First-principles data

According to r2SCAN+U, Co2V2O7 (space group C2/m) has a formation energy from the elements of -1.98 eV atom⁻¹.